First-principles data

We ran r²SCAN on InGe [F-43m] and found that its density is 5.371 g/cm³, its mean distance to the nearest neighbour is 2.660 Å, its lattice constant a is 6.143 Å and its mean distance from the In site to its 4 nearest neighbours is 2.660 Å.